{"formula": "gas-phase dissociative ionization e⁻ + SiH2(nBu) → SiH2 + nBu⁺ (rearranged) + 2 e⁻", "xc": "r2SCAN-D4//ωB97X-D3(BJ)", "remark": "not checked against measurements", "thermochemical reaction threshold ΔE(0 K) [eV]": 9.84}
{"formula": "uncovered (0001) face of ruthenium", "case": "Cl atom (bonded to Mo, and to 2 Ru of the surface; one of 2 alike) of intact adsorbed MoCl5, surface coverage 0.99 nm⁻²", "xc": "PBEsol ΔSCF on r2SCAN+rVV10 geometries", "remark": "its lab check passed, but had no case like this", "BE(Cl 2p3/2) relative to the Fermi edge with single-line experimental calibration [eV]": 198.94}
{"formula": "Pt single atom + V_Se(top) in free-standing 1T-PtSe₂ monolayer", "case": "adsorption from the upper side, 47 sheet atoms per supercell", "xc": "HSE06+rVV10 on r2SCAN+rVV10 geometries", "highest occupied eigenvalue aligned to the electrostatic vacuum potential on the atom's side [eV]": -6.12, "absolute LUMO level on the vacuum scale, atom side [eV]": -4.12}
{"formula": "Si₂₇C₁₈O₄₅H₅₄ model of organosilicate glass (SiCOH) with a methyl-to-silicon ratio of 2:3", "case": "reaction Si-CH3 + H2O → Si-OH + CH4 of one molecule with one Si-CH3 bond, single typical site: bond length 1.83 Å, Si under attack with 3 O and 1 C neighbors, departing C with 3 H and 1 Si neighbors and angles to the bond of 108°, 111° and 113°", "xc": "r2SCAN on r2SCAN+rVV10 geometries", "remark": "the same calculation in r2SCAN+rVV10 missed its lab check on reaction energies; the glass is a bond-switching model", "E_products − E_reactants (free molecule and empty glass as reactants, byproduct removed to the gas phase) [eV]": -1.37}